DFT results

[DFT-LDA] Al3GaP2Sb2 (C2) (remark: doubtful: it includes the strain energy of another functional's geometry): formation energy = -0.31 eV/atom